Simulation summary

Q: What does hybrid DFT (HSE06) give for triclinic GeNiO₂ in P1?
A: The formation energy per atom is -1.17 eV per atom.